Calculations on the MoO$_{3}$(100) surface (Pbcn) with DFT (r2SCAN) yield an E$_{surf}$ of 0.63 J/m².
Calculations on the ordered CdTe$_{0.25}$S$_{0.75}$(11$\bar{2}$1) surface (P3m1) with DFT (r2SCAN) yield an E$_{surf}$ of 0.43 J/m².
Calculations on the Zn$_{4}$Sb$_{2}$Te$_{3}$(011) surface (P222$_{1}$) with r²SCAN+rVV10 (remark: may be polar) yield an E$_{surf}$ of 0.49 J/m².
With DFT (r2SCAN), we obtain for the Ta$_{2}$SnO$_{6}$(100) surface (C2/c) an E$_{surf}$ of 0.47 J/m².
With DFT (r2SCAN), we obtain for the TiGeO$_{4}$(110) surface (I$\bar{4}$) an E$_{surf}$ of 0.67 J/m².
Calculations on the (061) surface of YCuGaSi (Cmcm) with DFT (r2SCAN) yield an E$_{surf}$ of 1.37 J/m².
Calculations on the Bi$_{4}$GeSe$_{7}$(10$\bar{1}$4) surface (P$\bar{3}$m1) with r²SCAN+rVV10 yield an E$_{surf}$ of 0.44 J/m².
Calculations on the Ti$_{3}$Tb$_{4}$O$_{12}$($\bar{1}$21) surface (P$\bar{1}$) with DFT (r2SCAN) yield an E$_{surf}$ of 1.25 J/m².
With r²SCAN+rVV10, we obtain for the Ru$_{3}$LaC(100) surface (Pm$\bar{3}$m) an E$_{surf}$ of 2.27 J/m².
Calculations on the Sn$_{2}$InCa(111) surface (P4/mmm) with DFT (r2SCAN) yield an E$_{surf}$ of 0.48 J/m².
Calculations on the GaYH$_{2}$(100) surface (Cmcm) with r²SCAN+rVV10 yield an E$_{surf}$ of 1.07 J/m².
With DFT (r2SCAN), we obtain for the (100) surface of Zr3N4 (Fd-3m) (remark: may be polar) an E$_{surf}$ of 2.10 J/m².
With DFT (r2SCAN), we obtain for the Te$_{5}$Se(101) surface (P2/c) an E$_{surf}$ of 0.11 J/m².
With DFT (r2SCAN), we obtain for the AlHgCsSe$_{3}$(010) surface (C2/c) (remark: perhaps lowered by a distortion) an E$_{surf}$ of 0.13 J/m².
With r²SCAN+rVV10, we obtain for the (011) surface of Cs4Na2Y2(O2)F10 (Fmmm) an E$_{surf}$ of 0.49 J/m².
Calculations on the (110) surface of Cs2ScRe(CN)6 (Fm-3m) with r²SCAN+rVV10 yield an E$_{surf}$ of 0.89 J/m².
Calculations on the PdBa$_{4}$Sb$_{2}$(100) surface (I$\bar{4}$2d) with DFT (r2SCAN) yield an E$_{surf}$ of 0.46 J/m².
With r²SCAN+rVV10, we obtain for the ordered Ge$_{0.5}$Si$_{0.5}$S$_{2}$(101) surface (P$\bar{4}$m2) an E$_{surf}$ of 0.56 J/m².
With r²SCAN+U, we obtain for the (110) surface of Lu7BiMo4O24 (C2) an E$_{surf}$ of 1.07 J/m².
With r²SCAN+rVV10, we obtain for the C$_{4}$H$_{11}$NBr$_{2}$(101) surface (Pnma) an E$_{surf}$ of 0.17 J/m².
With r²SCAN+rVV10, we obtain for the (010) surface of NaCdBSe3 (Cc) an E$_{surf}$ of 0.52 J/m².
With DFT (r2SCAN), we obtain for the (011) surface of ScTaB4 (Immm) an E$_{surf}$ of 2.88 J/m².
Calculations on the LaBa$_{4}$O$_{4}$(211) surface (I4/m) with DFT (r2SCAN) yield an E$_{surf}$ of 0.35 J/m².
Calculations on the Hg$_{5}$Ba(21$\bar{3}$0) surface (P6/mmm) with DFT (r2SCAN) yield an E$_{surf}$ of 0.40 J/m².